DFT results

hybrid DFT (HSE06) gives BaTa6O16 [Amm2] a volume of 13 Å³/atom.

DFT (r2SCAN) gives LaCu<sub>4</sub>Al<sub>6</sub> [P-6m2] a density of 5.30 g/cm³, an energy above competing phases of 13 meV/atom, a cohesive energy of 4.10 eV/atom and a states at Fermi level of 0.25 per eV per atom.

DFT (r2SCAN) gives LaMn<sub>2</sub>P<sub>2</sub> [I4/mmm] a density of 5.57 g/cm³, an energy above competing phases of 9 meV/atom, a cohesive energy of 4.48 eV/atom and a states at Fermi level of 0.45 per eV per atom.

DFT (r2SCAN) gives rhodium diarsenide (RhAs<sub>2</sub>) [P2<sub>1</sub>/c] a volume of 17 Å³/atom.

hybrid DFT (HSE06) predicts that Ag<sub>2</sub>GeTeS<sub>2</sub> [Cc] has a computed band gap of 1.2 eV.

DFT (r2SCAN) predicts that Ni<sub>5</sub>B<sub>3</sub> (1 1 2) [I4/mcm] (NSP calculation) has a surface energy of 2.3 J/m2.

r²SCAN+U predicts that In<sub>3</sub>CrF<sub>6</sub> [R-3] has a formation energy of -2.3 eV/atom.

DFT (r2SCAN) predicts that Ta<sub>4</sub>Fe<sub>4</sub>Si<sub>7</sub> (1 0 0) [I4/mmm] has a surface energy of 2.1 J/m2.

r²SCAN+rVV10 predicts that Heusler Pd<sub>2</sub>TiIn has a shear modulus of 33 GPa and a Young's modulus of 93 GPa.

r²SCAN+rVV10 gives Pb<sub>27</sub>TiSn<sub>8</sub>Te<sub>36</sub> [Pmm2] a formation energy of -0.4 eV/atom.

DFT (r2SCAN) gives AgGe<sub>2</sub>As<sub>3</sub> [Cc] a density of 5.53 g/cm³, an energy above competing phases of 73 meV/atom, a cohesive energy of 3.19 eV/atom and a states at Fermi level of 0.05 per eV per atom.

r²SCAN+rVV10 predicts that AgMgGaSe3 [Cm] has a volume of 25 Å³/atom.

DFT (r2SCAN) predicts that antiperovskite Tb<sub>3</sub>AlC has a density of 7.26 g/cm³, an energy above competing phases of -59 meV/atom and a states at Fermi level of 0.15 per eV per atom.

DFT (r2SCAN) predicts that Nb<sub>24</sub>Al<sub>8</sub>BC<sub>16</sub>F [P-6m2] (NSP calculation) has a density of 6.78 g/cm³, a cohesive energy of 6.84 eV/atom and a states at Fermi level of 0.253 per eV per atom.

DFT (r2SCAN) predicts that LaAu<sub>2</sub>Al<sub>2</sub> [P4/nmm] has a formation energy of -0.8 eV/atom.

DFT (r2SCAN) gives interstitial B in Ta3Ge [I-4] a binding energy of one added B atom of -0.08 eV, a volume that one added B atom takes up of 6.3 Å³ and a change of the cell's net moment with one B atom added of 0.00 μB.